Simulation summary

Calculations on the (Mn_Ga–Li_i) defect complex in wurtzite GaN (charge 0, spin 5/2, about Cs symmetry, nucleus: Ga with 4 N at 1.91 to 1.97 Å, 3.04 Å from the atom with the most spin) with HSE06 (remark: the isotropic part lacks core polarization) yield an A_iso(⁶⁹Ga) of 8.37 MHz and an axial hyperfine coupling constant b of ⁶⁹Ga (with A∥ = a + 2b) of 0.73 MHz.